Computed values

Crystal  Symmetry  Case  experimental value  Theory  Remark  Result
ZnGa2GeN4  I-42m  temperature: 300, mass of: N, mass: 2.0  -  Boltzmann equation in r²SCAN, with N's mass set to 2  -  share of κ_lat due to interband phonon tunnelling at 300 K (r2SCAN, Boltzmann equation, mass substitution on one element) 0.00 %; r2SCAN BTE 4ph share of heat-carrying phonon scattering at T = 300 K with mass substitution on one element 2.0 %; Λ_50 at 300 K (phonon BTE, r2SCAN, mass of one element changed) 559.9 nm; a-axis lattice thermal conductivity κ_lat at 300 K with mass substitution on one element (r2SCAN, phonon BTE) 117.33 W/(m·K); r2SCAN lattice thermal conductivity κ_lat in the b direction at 300 K from the Boltzmann transport equation with one element's mass altered 117.33 W/(m·K); phonon thermal conductivity in the c direction at 300 K from the BTE with r2SCAN force constants and one element assigned a different mass 129.07 W/(m·K)
ordered Mg0.5Hg0.5Sb2  F222  -  -  r²SCAN+rVV10  -  crystallographic density D_x 6.30 g/cc; cohesive energy 2.35 eV atom⁻¹
Ra2Sn  Fm-3m  temperature: 300  -  DFT (r2SCAN)  -  phonon thermal conductivity κ_ph in the direction where it is highest, from the Boltzmann equation with r2SCAN at 300 K 1.93 W/(m·K); directionally averaged lattice thermal conductivity κ_l at 300 K for a monoisotopic composition (Peierls–Boltzmann equation, r2SCAN) 1.94 W/(m·K); proportion of heat-carrying phonon scattering due to four-phonon interactions in an r2SCAN BTE calculation at 300 K 8.4 %; cutoff MFP giving half of the total lattice thermal conductivity at 300 K by the BTE with the r2SCAN meta-GGA 38.9 nm; r2SCAN-BTE κ_l ∥ a at 300 K 1.93 W/(m·K); phonon thermal conductivity along b at 300 K from r²SCAN Boltzmann transport calculations 1.93 W/(m·K)
MgHf9Ga2Sb4  I-42m  (110) surface  -  r²SCAN+rVV10  -  surface energy per unit area 1.69 J/m2
VNiB3  Cmcm  -  -  DFT (r2SCAN)  the magnetic order is undecided  net spin moment 0.00 Bohr magnetons per atom
HgI2Te2Zn2  P-4m2  -  -  r²SCAN+rVV10  -  formation energy -0.47 eV atom⁻¹
PoSn  P213  -  -  DFT (r2SCAN)  -  volume 36.4 A^3/atom
antifluorite potassium oxide  -  -  formation enthalpy -86.4 kcal/mol, or -1.25 eV/atom (anti-fluorite, 298 K)  DFT (r2SCAN)  -  formation energy -1.17 eV atom⁻¹